DFT results

We ran HSE06 on K on C's site in 3C-SiC (space group F-43m) (charge +3) (remark: from a small supercell, whose images affect the defect strongly) and found that its isotropic on-site force constant of K is 6.2 eV/Å².